Computed values

| crystal | space group | case | functional | remark | result |
|---|---|---|---|---|---|
| ZrBaO3 | I4/mcm | +3% biaxial strain in the (001) plane | rigid-ion Morse (force field) | doubtful | energy relative to the unstrained cell 30.97 meV/atom; mean in-plane stress, positive in tension 10.34 GPa |
| NaFeS3 | R-3 | +2% biaxial strain in the (0001) plane | WC | - | energy relative to the unstrained cell 6.169 meV/atom; mean in-plane stress, positive in tension 2.595 GPa |
| hcp Cd | P63/mmc | -1.5% uniaxial strain along [11-20] | r²SCAN | doubtful: the k-mesh, or the interpolation on it, may be too coarse | energy relative to the unstrained cell 0.152 meV/atom; uniaxial stress, positive in tension -0.530 GPa |
| ordered AgScS1.5Se0.5 | C2 | -2% biaxial strain in the (001) plane | PET-OMAD-S (machine-learned potential) | - | energy relative to the unstrained cell 2.571 meV/atom; mean in-plane stress, positive in tension -0.818 GPa |
| Ba2PbSnSe3S | Pm | +1% uniaxial strain along [001] | PBEsol | - | energy relative to the unstrained cell 0.213 meV/atom; uniaxial stress, positive in tension 0.212 GPa |
| Rb2K2BeAsP | R3m | -3% uniaxial strain along [11-20] | r²SCAN | - | energy relative to the unstrained cell 2.492 meV/atom; uniaxial stress, positive in tension -0.753 GPa |
| CdI2-type GeI2 | P-3m1 | +1.5% biaxial strain in the (0001) plane | rVV10 | - | energy relative to the unstrained cell 2.173 meV/atom; mean in-plane stress, positive in tension 0.624 GPa |
| 2H-CuScO2 | - | +2% uniaxial strain along [0001] | PET-OMat-S+D3(BJ) (machine-learned potential) | - | energy relative to the unstrained cell 4.892 meV/atom; uniaxial stress, positive in tension 6.213 GPa |
| wurtzite InSb | - | +1.5% shear strain between [0001] and [1-100] | TPSS | - | energy relative to the unstrained cell 0.388 meV/atom; shear stress 0.231 GPa |
| CuAgIn2Se2Te2 | P1 | +1.5% shear strain between [010] and [100] | r²SCAN | - | energy relative to the unstrained cell 0.506 meV/atom; shear stress 0.375 GPa |
| rhombohedral NbKO3 | - | +3% shear strain between [11-20] and [1-100] | BLYP | - | energy relative to the unstrained cell 2.327 meV/atom; shear stress 1.848 GPa |
| In3AlSb3As | Cm | -0.5% uniaxial strain along [100] | r²SCAN | - | energy relative to the unstrained cell 0.171 meV/atom; uniaxial stress, positive in tension -0.349 GPa |
| AlBP2 | P-4m2 | +1% biaxial strain in the (001) plane | PBEsol | - | energy relative to the unstrained cell 1.964 meV/atom; mean in-plane stress, positive in tension 2.020 GPa |
| Hg4BeSe5 | I-4 | -1% biaxial strain in the (001) plane | PBEsol | - | energy relative to the unstrained cell 0.847 meV/atom; mean in-plane stress, positive in tension -0.529 GPa |
| KCN | Pmmn | +6.75% shear strain between [001] and [100] | LDA | - | energy relative to the unstrained cell 1.333 meV/atom; shear stress 0.395 GPa |
| Ag3PS4 | Pmn21 | +1.5% biaxial strain in the (001) plane, other dimensions held | r²SCAN+D3(BJ)-ATM | - | energy relative to the unstrained cell 3.736 meV/atom; mean in-plane stress, positive in tension 1.844 GPa |